According to rev-vdW-DF2, trigonal Cr₂PtSe₂Te₄ (P3m1) ((0001) biaxial strain, ε = -1.5%) has a strain normal to the (0001) plane of 1.779 %.
According to PBEsol, hexagonal Al₃C₃La (P6₃/mmc) ((0001) biaxial strain, ε = +1.2%) has a strain normal to the (0001) plane of -0.525 %.
At the r2SCAN level, Nb5MoC3N3 (P3m1) (+0.75% biaxial strain in the (0001) plane) shows a strain normal to the (0001) plane of -0.414 %.
According to PBEsol, rhombohedral Cd₄HgTe₅ (R3m) ((0001) biaxial strain, ε = -1.6%) has a strain normal to the (0001) plane of 1.346 %.
At the PBEsol level, MgZn (P63/mmc) (+2% biaxial strain in the (0001) plane) shows a strain normal to the (0001) plane of -1.860 %.
According to PBEsol, rhombohedral GeSi₃Sn₄ (R3m) ((0001) biaxial strain, ε = +0.5%) has a strain normal to the (0001) plane of -0.315 %.
According to PBEsol, rhombohedral Ga₂IrPtSc₄ (R-3m) ((0001) biaxial strain, ε = -0.8%) has a strain normal to the (0001) plane of 0.645 %.
According to PBE, trigonal Ag₃CsO₂ (P-3m1) ((0001) biaxial strain, ε = +0.8%) has a strain normal to the (0001) plane of -0.754 %.
At the PBE level, rhombohedral CoAl (cobalt monoaluminide) (R-3m) ((0001) biaxial strain, ε = +1%) shows a strain normal to the (0001) plane of -0.446 %.
According to PBEsol, trigonal OS₃Zn₄ (P3m1) ((0001) biaxial strain, ε = +1%) has a strain normal to the (0001) plane of -0.741 %.
At the PBEsol level, rhombohedral As₂Ga₄PSb (R3m) ((0001) biaxial strain, ε = +1%) shows a strain normal to the (0001) plane of -0.486 %.
According to PBE, trigonal Co₁₀CuNi (P3m1) ((0001) biaxial strain, ε = -0.8%) has a strain normal to the (0001) plane of 0.438 %.
According to PBEsol, ScInGa2O6 (R3) (+1.5% biaxial strain in the (0001) plane) has a strain normal to the (0001) plane of -1.293 %.
According to PBE, nickeline (nickel monoarsenide) (P6₃/mmc) ((0001) biaxial strain, ε = -1.6%) has a strain normal to the (0001) plane of 1.559 %.
According to rVV10, trigonal GST-225 ((0001) biaxial strain, ε = -2.4%) has a strain normal to the (0001) plane of 2.387 %.
At the PBE level, Mg4S2SeTe (P3m1) (-4.5% biaxial strain in the (0001) plane) shows a strain normal to the (0001) plane of 3.387 %.
According to PBEsol, LaYO3 (P-3m1) (-3% biaxial strain in the (0001) plane) has a strain normal to the (0001) plane of 3.593 %.
At the r2SCAN level, hexagonal AgGeLa₃S₇ (P6₃) ((0001) biaxial strain, ε = +1%) shows a strain normal to the (0001) plane of -0.848 %.
At the PBEsol level, rhombohedral C₅HfNb₃W (R3m) ((0001) biaxial strain, ε = +1%) shows a strain normal to the (0001) plane of -0.683 %.
At the PBEsol level, hexagonal N₅Nb₄V (P-6m2) ((0001) biaxial strain, ε = +2%) shows a strain normal to the (0001) plane of -0.675 %.
According to PBE+D3(BJ), hexagonal MoS₂Se₂W (P-6m2) ((0001) biaxial strain, ε = -0.5%) has a strain normal to the (0001) plane of 0.183 %.
According to PBE, RhPt2 (P-3m1) (+1.5% biaxial strain in the (0001) plane) has a strain normal to the (0001) plane of -1.375 %.
At the r2SCAN level, bütschliite C₂CaK₂O₆ ((0001) biaxial strain, ε = -3%) shows a strain normal to the (0001) plane of 3.843 %.
At the PBE+D3(BJ) level, trigonal GaInSe₂ (P-3m1) ((0001) biaxial strain, ε = -1.2%) shows a strain normal to the (0001) plane of 0.674 %.